First-principles data

rSCAN run on Pb3SeSTe in C2/c (remark: doubtful: it includes the strain energy of another functional's geometry) finished: formation energy from the elements = -0.59 eV atom⁻¹
SevenNet-0 (machine-learned potential) run on CsSr₂O₆I in R3 finished: formation energy from the elements = -1.74 eV atom⁻¹
vdW-DF run on MoSi2-type Au₂Al in I4/mmm, (101)-oriented surface, 12.4 Å thin film finished: average DOS within approximately ±0.2 eV of the Fermi level = 0.250 states/eV per atom
rVV10 run on UO₂F₂ (uranium difluoride dioxide) in R3̄m, substitutional S on the O site (S(O)), 1 of 14 replaced finished: a = 4.250 angstrom, unit-cell parameter c = 15.73 angstrom, avg. dopant–NN distance = 2.285 angstrom, ΔV/V (per-atom volumes) = 5.367 %